Simulation summary

| formula | space group | system | method | remark | isotropic ⁴⁷Ti hyperfine coupling a [MHz] | axial ⁴⁷Ti hyperfine coupling b (A∥ = a + 2b) [MHz] | quadrupole coupling eQVzz/h of ⁴⁷Ti [MHz] | net spin on the atom (in its Voronoi cell) [electrons] |
|---|---|---|---|---|---|---|---|---|
| anatase TiO2 | I4_1/amd | Ti vacancy (VTi), charge -1, spin 1/2, about Cs symmetry, nucleus: Ti with 6 O at 1.80 to 2.23 Å, 3.18 Å from the atom with the most spin | DD-PBE0 on HSE06 geometries | this charge is never the stable one; the state is in doubt | 1.06 | -0.05 | 33.1 | -0.004 |